Calculated properties

formula; method; remark; ΔG_ads (harmonic approximation, 200 °C, 10 Pa) [eV]; ΔG_ads (harmonic approximation, 300 °C, 10 Pa) [eV]; ΔG_ads (harmonic approximation, 400 °C, 10 Pa) [eV]
CH3CHCH2/Mo(111) adsorption system; optB88-vdW//rev-vdW-DF2; the same calculation in rev-vdW-DF2 missed its lab check on binding energies; -0.20; 0.07; 0.33
CH3C(CH3)C(CH3)CH3 adsorbed on Ru(10-15); r²SCAN+rVV10//rev-vdW-DF2; the same calculation in rev-vdW-DF2 missed its lab check on binding energies; -0.96; -0.67; -0.38